Computed values

## neodymium platinum boride (NdPt2B) (P6_222), (10-11) surface, outermost layer Nd, subsurface NdPt
r2SCAN results
electron work function: 2.49 eV

## Ga3Al2P3S3 (Pmm2), P vacancy (V_P), Wyckoff position 1c at (0.5, 0, 0.74), growth conditions giving the defect its lowest formation energy
r2SCAN with HSE06 band edges results
remark: further charges may be stable
defect formation enthalpy with the Fermi energy at midgap: 2.43 eV

## alpha-quartz GeO2 (P3121), F on O's site next to Y on Ge's site
HSE06 results
remark: the host may rearrange around F_O–Y_Ge(+2); Y_Ge can rearrange into a lower defect; the host may rearrange around Y_Ge(+2); a lower state of Y_Ge(+2) may be missing
E_bind (> 0 is attractive) for Fermi level at the host's own trapped hole's level: 0.40 eV

## Nb2P4O15 (001) surface (P2_1), outermost layer O, subsurface O, O, O and Nb
r2SCAN results
outward displacement of the outermost O atoms relative to the slab centre: 0.25 angstrom